DFT results

SnEu₂Br₆ (space group No. 166) by r2SCAN+rVV10 -> heat of formation -1.77 eV per atom
Mn₃Cs₄Cl₁₀ (space group No. 139) by HSE06 -> magnitude of the largest Mn magnetic moment within atomic spheres 4.49 μB
Ag₅Mg₇Y (space group No. 44) by r²SCAN -> L* 86, a* 2, CIE b* 10, C* value in CIELAB color space 10
Al₂Ga₂Co₃ (space group No. 166) by r²SCAN -> bulk modulus 134 GPa
TiAg₂GeO₅ (space group No. 36) by r²SCAN -> effective hole mass parallel to a 1.1 mₑ, hole mass along the b-axis 5.7 mₑ, effective mass of holes in the c direction 17 mₑ
Sr3Ni (space group Cmcm) by r2SCAN+rVV10 -> Sr-4d N(E_F) per eV per Sr atom 0.46, Ni-3d N(E_F) per eV per Ni atom 0.21
Pb₂Ba₃Cl₁₀ (space group No. 166) by r2SCAN+rVV10 -> mean energy of the filled chlorine 3p states measured from the valence band edge -1.38 eV
MgCr2O2(PO4)2 (space group P-1) by r2SCAN+U shifted to the HSE06 gap -> E_onset (direct absorption, α = 10/μm) 1.73 eV, ideal solar cell efficiency η (thickness L = 0.5 μm, direct absorption) 19.6 %
SmYGeI2 (space group P3m1) by r2SCAN+rVV10 -> heat of formation -1.45 eV per atom
NiCs₂O₂ (space group No. 139) by HSE06 -> calculated band gap E_g 4.18 eV
Sc3Hf3FeAs2 (space group P-62m) by r²SCAN -> net spin moment 0.36 μB/atom
Bi₆PtPd₂ (space group No. 162) by r2SCAN+rVV10 -> palladium 4d occupation number per atom 9.3, centre of gravity of the occupied Pd 4d states with respect to the Fermi energy -3.53 eV, platinum 5d occupation number per atom 9.0, centre of gravity of the occupied Pt 5d states with respect to the Fermi energy -3.43 eV, bismuth 6s occupation number per atom 1.8, centre of gravity of the occupied Bi 6s states with respect to the Fermi energy -10.94 eV
C₁₅H₉BrMnN₃O₃ (space group No. 2) by r2SCAN+rVV10 -> mean atoms-in-molecules (AIM) charge on Mn 1.21 e, mean atoms-in-molecules (AIM) charge on C 0.39 e, mean atoms-in-molecules (AIM) charge on O -1.21 e, mean atoms-in-molecules (AIM) charge on N -1.31 e, mean atoms-in-molecules (AIM) charge on H 0.13 e, mean atoms-in-molecules (AIM) charge on Br -0.60 e
AgGd₂ (space group No. 139) by r²SCAN -> real relative permittivity (n² − k²) at 633 nm 0.95, ε_2 at 633 nm 18
ZrMgSr₂S₅ (space group No. 36) by r²SCAN -> mean atoms-in-molecules (AIM) charge on Sr 1.55 e, mean atoms-in-molecules (AIM) charge on Mg 1.68 e, mean atoms-in-molecules (AIM) charge on Zr 2.22 e, mean atoms-in-molecules (AIM) charge on S -1.40 e
Pd₉ZrY₂ (space group No. 123) by r²SCAN -> unscreened plasma frequency 4.11 eV, square root of the mean-square Fermi velocity 6.72 ×10⁵ m/s, ρλ 20.9 ×10⁻¹⁶ Ω m², ω_p,min 4.06 eV, highest plasma frequency ω_p in any direction 4.21 eV, product of resistivity and electron mean free path along the most favourable axis 20.3 ×10⁻¹⁶ Ω m²
Mg₂Cu₃SbO₆ (space group No. 167) by r²SCAN -> m*_DOS (electrons) 0.68 mₑ, conduction-band effective DOS at room temperature 1.4e+19 per cm³, energy difference between the first and second conduction bands 0.80 eV, hole effective mass 3.9 mₑ, valence band DOS mass 8.8 mₑ, effective density of states in the valence band at room temperature 6.6e+20 per cm³
Tl2CeBiSe4 (space group P2/m) by r2SCAN+rVV10 -> m*_DOS (electrons) 0.22 mₑ, conduction-band effective DOS at room temperature 2.5e+18 per cm³, energy of the next same-spin conduction band above the lowest conduction band 0.19 eV, energy separation to the opposite-spin conduction band minimum 0.08 eV, valence band DOS mass 15 mₑ, effective density of states in the valence band at room temperature 1.5e+21 per cm³
AlGaPt₆Ba₂ (space group No. 166) by r²SCAN -> real relative permittivity (n² − k²) at 633 nm 0.44, ε_2 at 633 nm 18
Sr3Al2N4 (space group Pnna) by r²SCAN -> Pugh ratio (K/G) 1.90, longitudinal acoustic velocity 6.03 km/s, shear-wave speed c_s 3.35 km/s, mean acoustic wave velocity 3.74 km/s, T_D 444 K, minimum lattice thermal conductivity κ_min 1.1 W/(m·K)
CaLiGe₂ (space group No. 62) by r²SCAN -> volume-normalized absorption cross section of a small nanosphere in water (400–700 nm) 11 μm²/μm³, volume-normalized absorption cross section of a small nanosphere in water (700–1350 nm) 7.5 μm²/μm³
SnZn₈Au₂ (space group No. 12) by r²SCAN -> unscreened plasma frequency 7.60 eV, square root of the mean-square Fermi velocity 10.7 ×10⁵ m/s, ρλ 9.70 ×10⁻¹⁶ Ω m², ω_p,min 6.61 eV, highest plasma frequency ω_p in any direction 8.14 eV, product of resistivity and electron mean free path along the most favourable axis 8.67 ×10⁻¹⁶ Ω m²
AlGaFe₆ (space group No. 123) by r²SCAN -> C11 189 GPa, C12 159 GPa, C13 169 GPa, C33 182 GPa, C44 139 GPa, C66 127 GPa
AgPdO₅As (space group No. 15) by r²SCAN -> Ag-4d N(E_F) per eV per Ag atom 0.12, Pd-4d N(E_F) per eV per Pd atom 0.28, As-4s N(E_F) per eV per As atom 0.007, As-4p N(E_F) per eV per As atom 0.011, O-2p N(E_F) per eV per O atom 0.13